DFT results

| Crystal | Space group | Theory | Remark | Calculated band gap Eg [eV] | experiment |
|---|---|---|---|---|---|
| Na2Sr4(O2)5 | P2_1/c | DFT (r2SCAN) | - | 3.30 | - |
| Sr4La5In5Ta2O24 | P-1 | DD-r²SCANH with spin-orbit coupling | - | 5.52 | - |
| RhPd3Bi8 | R-3 | r²SCAN+rVV10 | - | 0.00 | - |
| Sr3PoO6 | P2_1/c | hybrid DFT (HSE06) | - | 3.49 | - |
| 1T-ZrS2 | - | DD-r²SCANH with spin-orbit coupling | - | 1.85 | band gap = 1.68 eV (1T) |
| TmHO | Pnma | an optimally tuned hybrid | 4f levels left out | 5.05 | - |
| Cs7Ca2H11 | I4/mmm | G0W0 with spin-orbit coupling | - | 4.86 | - |
| CsKLa2Th2Ti2O12 | Pmma | DFT (r2SCAN) | - | 2.13 | - |
| ordered Mg0.75Zn0.25O | P6_3/mmc | hybrid DFT (HSE06) | - | 3.87 | - |
| Ba3Pd(PF6)8 | Amm2 | HSE06+D3 | - | 3.50 | - |
| K3Sc3PoSe5 | P-62m | hybrid DFT (HSE06) | - | 2.04 | - |
| NiAs2O6 | P-31m | hybrid DFT (HSE06) | - | 4.62 | - |